DFT results

Task: estimate the WC result for the (101) face of θ-Al₂Cu (film thickness 3.8 Å) (remark: doubtful: it includes the strain energy of another functional's geometry).
Answer: surface energy γ 1.31 J m-2

Task: estimate the PET-OMat-S (machine-learned potential) result for a neutral vacancy on the sulfur sublattice (V_S) (next to 1 Al) in RbAlHf₂S₅O [Cm, #8] (30-atom cell, chemical potentials of the pure elements).
Answer: ΔEf 3.10 eV

Q: What does GGA-PBEsol give for the (11-20) surface of HfZrRu2Sb2 [R3m] (8.8 Å film)?
A: The surface energy γ is 1.59 J m-2.

Q: What does GGA-PBE give for HfTi₃O₈ [Immm, #71]?
A: The enthalpy of formation is -3.11 eV per atom.